Simulation summary

Compound  Symmetry  System  Theory  Typical Si–Si nearest-neighbor distance [Å]  Typical nearest-neighbor distance from Si to Co [Å]  Typical Co–Co nearest-neighbor distance [Å]
Co2Si  Pnma  antisite disorder, long-range order parameter 0.91, where 1 is ordered and 0 random, begun with parallel moments  PBEsol  2.98  2.26  2.44